First-principles data

Compound; Case; Functional; Calculated band gap [eV]; observed
A15 Ta3Sn; -3.6% biaxial strain in the (001) plane; optB88-vdW; 0.00; unstrained Ta3Sn (A15, Pm-3n): band gap 0 eV (a metal, no gap)